Computed values

GaHf$_{4}$N$_{3}$ (space group No. 194), neutral vacant nitrogen site; r2SCAN; vacancy-induced change in total magnetic moment: 0.00 μB
Cd5Al2Te8 (space group I-4m2), neutral Cd vacancy; r²SCAN+rVV10; vacancy-induced change in total magnetic moment: 0.00 μB
wolframite-type ScNbO4 (space group P2/c), neutral Nb vacancy; r2SCAN; vacancy-induced change in total magnetic moment: 1 μB
PbTi3O7 (space group P21/m), neutral O vacancy; r2SCAN; vacancy-induced change in total magnetic moment: 0.00 μB
PdSnSe$_{3}$ (space group No. 12), neutral vacant palladium site; r²SCAN+rVV10; vacancy-induced change in total magnetic moment: 0.00 μB
CsCl-type iron monosilicide, neutral vacant iron site; r2SCAN; vacancy-induced change in total magnetic moment: 0.00 μB
Mg2CdZnSe4 (space group I-42m), neutral Se vacancy; HSE06; vacancy-induced change in total magnetic moment: 0.00 μB
AgIn$_{5}$Te$_{8}$ (space group No. 111), neutral vacant tellurium site; r²SCAN+rVV10; vacancy-induced change in total magnetic moment: 0.00 μB